DFT results

According to DFT-HSE06, HfNb2RuN4 in P3m1 has a D(E) averaged from about 0.2 eV below to about 0.2 eV above EF of 0.130 states/eV per atom.
At the optB86b-vdW+SOC level, TiIrCoAl in F-43m shows a D(E) averaged from about 0.2 eV below to about 0.2 eV above EF of 0.401 states/eV per atom, a largest local magnetic moment (spin contribution) of 0.920 μB and a max. abs. orbital moment on a single atom of 0.013 μB.
According to WC, Zr2Si in I4/mcm has a D(E) averaged from about 0.2 eV below to about 0.2 eV above EF of 0.539 states/eV per atom.
According to DFT-PBEsol, TiNb3C4 in Pm-3m has a D(E) averaged from about 0.2 eV below to about 0.2 eV above EF of 0.328 states/eV per atom.
At the AM05 level, TiRu2 in Fd-3m shows a D(E) averaged from about 0.2 eV below to about 0.2 eV above EF of 1.202 states/eV per atom.
According to DFT-r2SCAN, BaAlAuGa2 in Imm2 has a D(E) averaged from about 0.2 eV below to about 0.2 eV above EF of 0.381 states/eV per atom, an isotropically averaged Drude plasma energy of 5.180 eV and a direction-averaged ρλ of 14.48 10⁻¹⁶ Ω m².
At the r2SCAN+SOC level, Ca2Mg3Au in R-3m (remark: doubtful) shows a D(E) averaged from about 0.2 eV below to about 0.2 eV above EF of 0.606 states/eV per atom.
According to AM05, Zn6In2N in Fm-3m (remark: doubtful: the k-mesh, or the interpolation on it, may be too coarse) has a D(E) averaged from about 0.2 eV below to about 0.2 eV above EF of 0.232 states/eV per atom.
According to DFT-PBEsol, PtLiAgSb in F-43m has a D(E) averaged from about 0.2 eV below to about 0.2 eV above EF of 0.283 states/eV per atom, an average electron speed at the Fermi level of 8.542 10⁵ m/s, a second-order elastic constant C11 of 109.0 GPa, a second-order elastic constant C12 of 112.7 GPa and a second-order elastic constant C44 of 43.56 GPa.
At the SCAN level, TiIrRhPt in Pmmm (+3% uniaxial strain along [100], other dimensions held) shows a D(E) averaged from about 0.2 eV below to about 0.2 eV above EF of 0.426 states/eV per atom and an average electron speed at the Fermi level of 5.385 10⁵ m/s.
According to rev-vdW-DF2, GeSi8C in R3m (on the lattice of SnSi8C) has a D(E) averaged from about 0.2 eV below to about 0.2 eV above EF of 0.049 states/eV per atom.
According to DFT-PBEsol, Zr4C5 in I4/m has a D(E) averaged from about 0.2 eV below to about 0.2 eV above EF of 0.435 states/eV per atom, a VRH shear modulus G of 83.72 GPa, an E_VRH of 216.7 GPa, a second-order elastic constant C11 of 274.1 GPa, a second-order elastic constant C12 of 108.8 GPa and a second-order elastic constant C13 of 113.2 GPa.
At the DFT-PBEsol level, ordered GdNiSi2.5Ge0.5 in Amm2 shows a D(E) averaged from about 0.2 eV below to about 0.2 eV above EF of 0.327 states/eV per atom, a near-EF spin polarization of -12.67 %, a VRH shear modulus G of 64.62 GPa, an E_VRH of 164.3 GPa, a largest local magnetic moment (spin contribution) of 6.910 μB and a Poisson's ratio (Voigt–Reuss–Hill average) of 0.271.
According to DFT-HSE06, MgWRh2 in P4/mmm (+4.5% biaxial strain in the (100) plane) has a D(E) averaged from about 0.2 eV below to about 0.2 eV above EF of 0.526 states/eV per atom and a mean in-plane stress σ∥ (positive = tensile) of 13.89 GPa.
According to DFT (LDA), HfAuNiCu in Pmmm has a D(E) averaged from about 0.2 eV below to about 0.2 eV above EF of 0.988 states/eV per atom and an average electron speed at the Fermi level of 2.749 10⁵ m/s.
According to DFT-HSE06, WMoSn in I4/mmm has a D(E) averaged from about 0.2 eV below to about 0.2 eV above EF of 0.224 states/eV per atom, a VRH shear modulus G of 107.9 GPa, an E_VRH of 269.9 GPa, a second-order elastic constant C11 of 356.7 GPa, a second-order elastic constant C12 of 88.07 GPa and a second-order elastic constant C13 of 108.2 GPa.
According to DFT (LDA), Si2Ge3C in Imm2 (-0.5% biaxial strain in the (001) plane) has a D(E) averaged from about 0.2 eV below to about 0.2 eV above EF of 0.044 states/eV per atom.
At the DFT-r2SCAN level, Hf2Ti2O in P4/mmm (+1% uniaxial strain along [110]) shows a D(E) averaged from about 0.2 eV below to about 0.2 eV above EF of 0.706 states/eV per atom, a strain energy per atom of 1.063 meV per atom and a uniaxial tensile stress (negative in compression) of 2.233 GPa.
According to DFT-HSE06, ordered GeS0.5SeTe0.5 in P3m1 (on the lattice of Zr2SSe2Te) has a D(E) averaged from about 0.2 eV below to about 0.2 eV above EF of 0.249 states/eV per atom.
At the DFT-r2SCAN level, Sc3GaO in Pmmm shows a D(E) averaged from about 0.2 eV below to about 0.2 eV above EF of 0.497 states/eV per atom, an isotropically averaged Drude plasma energy of 3.332 eV, a direction-averaged ρλ of 18.05 10⁻¹⁶ Ω m² and a relative energy E_rel (reference: Pm-3m structure) of 94.05 meV per atom.
At the DFT-r2SCAN level, AgCu2Sn2 in P-6m2 (on the lattice of PdCu2Sn2) shows a D(E) averaged from about 0.2 eV below to about 0.2 eV above EF of 0.349 states/eV per atom, an isotropically averaged Drude plasma energy of 6.798 eV, a ħω_p,ab of 7.124 eV, a c-axis Drude plasma frequency of 6.096 eV, a direction-averaged ρλ of 10.69 10⁻¹⁶ Ω m² and a ρ0λ within the basal plane of 10.14 10⁻¹⁶ Ω m².
According to MS-PBEl, BaAu2Sn2 in I4/mmm (+4.5% shear strain between [110] and [001]) has a D(E) averaged from about 0.2 eV below to about 0.2 eV above EF of 0.449 states/eV per atom, a strain energy per atom of 5.238 meV per atom and a shearing stress of 1.426 GPa.
According to HSEsol, TiRh7 in Fm-3m (+2% biaxial strain in the (001) plane) has a D(E) averaged from about 0.2 eV below to about 0.2 eV above EF of 0.814 states/eV per atom, a strain energy per atom of 15.03 meV per atom and a mean in-plane stress σ∥ (positive = tensile) of 8.644 GPa.
According to HISS+SOC, AuGa5 in P-62m (remark: doubtful: it relaxed to a cell whose proportions differ from the given one's by over 8%) has a D(E) averaged from about 0.2 eV below to about 0.2 eV above EF of 0.303 states/eV per atom.